Simulation summary

non-crystalline Al2O3 layer over a non-crystalline InGaZnO4 underlayer, Al atom (bonded to 4 O at 1.70 to 1.79 Å; 2.1 Å from the defect's centre; 0.2 Å into the amorphous InGaZnO4 from the interface) at an O vacancy (charge +2; 0.2 Å into the amorphous InGaZnO4 from the interface) in a stack / PBEsol ΔSCF on HSE06 geometries (remark: atoms' shifts narrowly missed their lab check; one small model of the interface; includes a wider rearrangement of the stack; the frozen core made Al's shifts 12% off in test molecules; the band offset between the layers probably has the wrong sign) / Al 2p core-electron binding energy shift (ΔCEBE), zeroed at the interior average of the amorphous Al2O3 film without the defect: -0.53 eV / initial-state part of ΔE_B(Al 2p) w.r.t. the mean E_B of interior sites in amorphous Al2O3 with the defect absent: -0.41 eV / core-hole screening part of the aluminum 2p XPS peak shift from the mean position inside the defect-free amorphous Al2O3 layer: -0.12 eV